DFT-PBEsol gives AlGaTe$_5$ (No. 82) a volume of 30 Å^3/atom.